At the r2SCAN+rVV10 level, lithium barium oxide (Li2BaO2) [P-3m1, No. 164] shows a theoretical energy band gap of 3.5 eV.
At the DFT (r2SCAN) level, Tl2HfCl6 [Fm-3m] shows a modulus of rigidity of 9 GPa and a Young's modulus E of 22 GPa.
At the hybrid DFT (HSE06) level, bismuth(III) oxide [C2/m, No. 12] shows a theoretical smallest direct gap of 3.27 eV. In the lab, Bi2O3 (β, tetragonal, P-421c) shows a band gap of 2.58 eV.
According to r2SCAN+rVV10, potassium iron iodide (KFeI4) [P4/nbm, No. 125] has an energy of the lowest non-ferromagnetic order relative to the ferromagnetic state of -35 meV per magnetic atom.
At the optB86b-vdW level, BaSnF4 [P4/nmm] shows a volume of 17 Å³/atom.
At the DFT (r2SCAN) level, strontium bromide [Pbcn, No. 60] shows a net magnetization of 0.0 μB/atom.
According to r2SCAN+rVV10, NiPtTe3 [R-3m] has a volume of 23 Å³/atom.
At the r2SCAN+U+rVV10 level, Mg2Mn2AsBr5 [Cmmm] shows a formation energy per atom of -1.2 eV per atom.
According to DFT (r2SCAN), GeAs2Te4 [R-3m] has a r2SCAN high-frequency relative permittivity of 73.44.
According to a learned potential, which relaxed it where DFT didn't, antimony sulfide [Pbcm, No. 57] has a MLIP-optimized volume of 25.39 Å³/atom, a MLFF formation energy at the MLFF-optimized geometry of -0.253 eV per atom and an E_hull (ML potential only, no DFT relaxation) of 60 meV/atom.
At the DFT (r2SCAN) level, NaCo2P2O8 [P1, No. 1] shows a theoretical energy band gap of 0.7 eV.
At the r2SCAN+U level, strontium iron neptunium oxide (Sr2FeNpO6) [P21/c, No. 14] shows a highest magnetic moment on any atom of 3.38 μ_B, a volume magnetization μ_0M of 0.42 T and an energy of the lowest non-ferromagnetic order relative to the ferromagnetic state of 13 meV per magnetic atom.
According to r2SCAN+rVV10, Mo3B2S9 [P-62m, No. 189] has a net magnetization of 0.0 μB/atom.
At the DFT (r2SCAN) level, Cs2NaTaS4 [Cmc21] shows a volume of 35 Å³/atom.
According to hybrid DFT (HSE06), rock-salt lutetium mononitride has a theoretical energy band gap of 0.8 eV. In the lab, it shows a band gap of 1.6 eV (rock-salt).
At the DFT (r2SCAN) level, intermetallic LuZrPt2Pb [P42/mnm, No. 136] shows a theoretical energy band gap of 0.0 eV.